At the HSE06 level, IKO6Pb (space group No. 149) shows a theoretical least direct gap of 3.22 eV.

According to HSE06, BiNdOSe2 (space group No. 129) (remark: 4f levels left out) has a theoretical band gap of 1.00 eV.

At the r2SCAN level, BrLaO (space group No. 129) shows a bulk modulus of 42 GPa.

At the r2SCAN level, NaSbO3 (space group Fd-3m) shows a formation energy of -1.75 eV/atom.

According to r2SCAN, Ti3W2C5 (space group R-3m) (no spin) has a formation energy of -0.69 eV/atom.

According to r2SCANh, alpha-Fe2O3 (space group No. 167) has a theoretical least direct gap of 2.88 eV and a density of 5.32 g/cm³. Experiment gives it a smallest direct gap of 2.58 eV (corundum, photoelectrochemical spectral response) and a density of 5.3 g/cm³ (native mineral).

At the HSE06 level, lithium strontium oxide (Li2Sr2O3) (space group No. 199) shows a formation energy of -2.24 eV/atom.

At the r2SCAN+U level, quadruple perovskite Cu3Fe4NdO12 shows a density of 6.14 g/cm³ and an energy above competing phases of 0 meV/atom.

According to HSE06, KSSbSe (space group No. 9) has a theoretical band gap of 1.92 eV.

At the r2SCAN level, sodium magnesium carbide (Na2MgC4) (space group No. 134) shows a net magnetic moment of 0.00 μB/atom.

According to r2SCAN+D4, C6H9PN2 (space group No. 8) has a density of 0.94 g/cm³ and an energy above competing phases of 287 meV/atom.

At the r2SCAN level, copper sulfide (CuS2) (space group No. 62) (nonmagnetic calculation) shows a density of 3.73 g/cm³, a cohesive energy of 3.37 eV/atom and a states at Fermi level of 0.42 per eV per atom. Measurements on CuS2 (pyrite type, Pa-3) find a density of 4.24 g/cm³.

At the r2SCAN+rVV10 level, Tl2PtCl4 (space group P4/mmm) shows a formation energy of -0.97 eV/atom.

According to r2SCAN, Os2VAl intermetallic (space group No. 221) has a formation energy of -0.56 eV/atom.

According to the learned potential PET-OMATPES, MnCo4P (space group P4/nmm) has a height above the crystal of the lowest other structure found, in a learned potential at its own relaxed structures of 11 meV per atom.

At the r2SCAN+rVV10 level, potassium sodium silicide (KNaSi8) (space group No. 10) shows a shear modulus of 18 GPa and a Young's modulus of 46 GPa.

At the HSE06 level, Cs5Po2STl (space group No. 38) shows a theoretical band gap of 2.14 eV.

According to DD-r2SCANH with spin-orbit coupling, BaO4S (space group No. 62) has an excess of the least direct gap over the band gap by DD-r2SCANH of 0.07 eV.

At the r2SCAN level, δ′-NTi2 shows a net magnetic moment of 0.00 μB/atom.

At the r2SCANh level, LiTlO2 (space group Pmc21) shows a theoretical least direct gap of 1.57 eV and a density of 7.59 g/cm³.

At the r2SCAN level, chlorothionite Cl2CuK2O4S shows a net magnetic moment of 0.00 μB/atom.

According to r2SCAN, copper manganese oxide (CuMn7O12) (space group No. 1) (remark: the magnetic order is undecided) has a largest atomic moment of 3.87 μB, a magnetisation of 0.00 T, a size of the spin polarisation at Fermi level of 0.0 % and a lead of parallel spins over the best other order of -34 meV per magnetic atom.

At the HSE06 level, KO8OsP2 (space group No. 12) shows a theoretical least direct gap of 2.46 eV and a density of 4.00 g/cm³.

According to r2SCAN, CeOsGa (space group P4/nmm) (no spin) has a formation energy of -0.42 eV/atom.